Calculated properties

## orthorhombic ordered Cs0.5Rb1.5CuO2 (Amm2)
r²SCAN results
magnetic moment per atom: 0.2 μB/atom

## trigonal Au2CrO2 (P-3m1)
r²SCAN results
magnetic moment per atom: 0.5 μB/atom

## monoclinic Ti2Ag3 (C2/m)
r²SCAN results
magnetic moment per atom: 0.7 μB/atom

## tetragonal Ca4Pt2FeNiN2 (I4/mmm), under biaxial strain of +1.6% in the (001) plane
LDA results
magnetic moment per atom: 0.1 μB/atom

## cubic CoMg (Pm-3m)
LAK results
magnetic moment per atom: 0.9 μB/atom

## hexagonal VC2 (P6/mmm), cell parameters taken from VB2
HSE12s results
magnetic moment per atom: 0.5 μB/atom

## hexagonal VSe2 (P63/mmc), cell parameters taken from VS2
HSE06+D3(BJ) results
magnetic moment per atom: 0.3 μB/atom

## Mn2Ge (I4/mmm)
LDA results
magnetic moment per atom: 1.0 μB/atom

## tetragonal Mn2FeGe (P4/mmm)
PBEsol results
magnetic moment per atom: 1.4 μB/atom

## monoclinic Gd3KNa2S6 (C2/m)
PBEsol results
magnetic moment per atom: 1.8 μB/atom

## cubic Ni3In (Pm-3m), +2% uniaxial strain parallel to [110]
PBEsol results
magnetic moment per atom: 0.2 μB/atom

## tetragonal La2FeAlO6 (I4/m), under biaxial strain of +3% in the (001) plane
HSE06 results
remark: not the ground state; doubtful: two programs disagree under PBEsol
magnetic moment per atom: 0.5 μB/atom

## orthorhombic BaMo2O4 (Imma)
WC results
magnetic moment per atom: 0.0 μB/atom

## tetragonal MgSm2Y (P4mm)
HSE06 results
magnetic moment per atom: 3.7 μB/atom

## tetragonal Co2Ni3Ag (P4/mmm)
r²SCAN results
magnetic moment per atom: 1.0 μB/atom

## cubic K2VMnF6 (Fm-3m)
HSE06 results
magnetic moment per atom: 0.2 μB/atom